Density: theory against experiment

β-Lu2Si2O7
- calculated, hybrid DFT (HSE06): 6.2 g/cm³
- calculated, DFT-PBE: 6.07 g/cm³
- calculated, PBE0: 6.2 g/cm³
- calculated, DFT-PBEsol: 6.226 g/cm³
- calculated, DFT (r2SCAN): 6.24 g/cm³
- experiment: 6.1 g/cm³ (type C (monoclinic), powder, X-ray density)
- experiment: 6.23 g/cm³ (thortveitite type, monoclinic)
- experiment: 6.02 g/cm³ (type C (monoclinic), powder, 293 K, pycnometer)

Ba7Ga4Sb9 (Pmmn)
- calculated, r²SCAN+rVV10: 5.54 g/cm³
- experiment: 5.54 g/cm³ (orthorhombic, experimental, not from X-ray cell)
- experiment: 5.58 g/cm³ (orthorhombic, calculated from X-ray cell)

Li3As (P63/mmc)
- calculated, SCAN: 2.51 g/cm³
- calculated, hybrid DFT (HSE06): 2.52 g/cm³
- calculated, DFT-PBEsol: 2.533 g/cm³
- calculated, DFT-PBE: 2.47 g/cm³
- calculated, r²SCANh: 2.5 g/cm³
- experiment: 2.42 g/cm³ (Na3As type)
- experiment: 2.45 g/cm³ (Na3As type, X-ray density)

normal spinel Mg2TiO4 (Fd-3m)
- calculated, DFT-PBE: 3.52 g/cm³
- calculated, DFT-PBEsol: 3.623 g/cm³
- calculated, hybrid DFT (HSE06): 3.64 g/cm³
- calculated, PBE0: 3.64 g/cm³
- calculated, r²SCAN+U: 3.62 g/cm³
- experiment: 3.52 g/cm³ (single crystal, synthetic octahedral crystals, specific gravity)

matlockite-type CaHCl
- calculated, r²SCAN+rVV10: 2.59 g/cm³
- calculated, rev-vdW-DF2: 2.59 g/cm³
- calculated, hybrid DFT (HSE06): 2.51 g/cm³
- calculated, DFT (r2SCAN): 2.54 g/cm³
- experiment: 2.45 g/cm³ (PbClF type, 298 K)

LiFeSnO4 (Pnma)
- calculated, r²SCAN+U: 5.12 g/cm³
- experiment: 5.32 g/cm³ (ramsdellite, powder, high-temperature form)

α-SrBr2
- calculated, DFT (r2SCAN): 4.2 g/cm³
- calculated, r²SCAN+rVV10: 4.33 g/cm³
- experiment: 4.21 g/cm³

ScB12 (Fm-3m)
- calculated, DFT-PBE: 2.85 g/cm³
- calculated, DFT (r2SCAN): 2.86 g/cm³
- calculated, r²SCAN+rVV10: 2.87 g/cm³
- calculated, DFT-PBEsol: 2.893 g/cm³
- experiment: 2.836 g/cm³ (cubic, X-ray density)

Na2BeF4 (Pnma)
- calculated, r²SCAN+rVV10: 2.71 g/cm³
- experiment: 2.47 g/cm³
- experiment: 2.475 g/cm³ (orthorhombic S1_2)

B1 YAs
- calculated, DFT-PBE: 5.502 g/cm³
- calculated, r²SCAN+rVV10: 5.56 g/cm³
- calculated, hybrid DFT (HSE06): 5.53 g/cm³
- calculated, DFT (r2SCAN): 5.51 g/cm³
- calculated, DFT-PBEsol: 5.727 g/cm³
- experiment: 5.59 g/cm³ (cubic)

ε-TeI4
- calculated, r²SCAN+D3(BJ): 4.935 g/cm³
- experiment: 5.7 g/cm³ (tetragonal)

Na3AlAs2 (Ibam)
- calculated, DFT (r2SCAN): 2.82 g/cm³
- calculated, SCAN: 2.85 g/cm³
- calculated, r²SCAN+rVV10: 2.88 g/cm³
- calculated, DFT-PBE: 2.74 g/cm³
- calculated, HSEsol: 2.85 g/cm³
- experiment: 2.8 g/cm³ (orthorhombic, calculated from lattice parameters, X-ray)

monoclinic Se (P21/c)
- calculated, r²SCAN+D3(BJ): 4.304 g/cm³
- experiment: 4.8 g/cm³ (β)

Rh (Fm-3m)
- calculated, DFT (LDA): 12.89 g/cm³
- calculated, DFT-PBE: 12.16 g/cm³
- calculated, DFT-PBEsol: 12.65 g/cm³
- calculated, r²SCAN+rVV10: 12.58 g/cm³
- calculated, DFT (r2SCAN): 12.45 g/cm³
- experiment: 12.44 g/cm³ (at STP)
- experiment: 12500 kg/m³, or 12.5 g/cm³ (293 K)

Re7B3 (P63mc)
- calculated, DFT (r2SCAN): 18.63 g/cm³
- calculated, DFT-PBEsol: 18.78 g/cm³
- calculated, DFT-PBE: 18.33 g/cm³
- experiment: 18.63 g/cm³ (hexagonal, theoretical density)
- experiment: 18.629 g/cm³ (X-ray)

NaCaB5O9 (P21/c)
- calculated, DFT (r2SCAN): 2.64 g/cm³
- experiment: 2.601 g/cm³ (calculated from X-ray cell)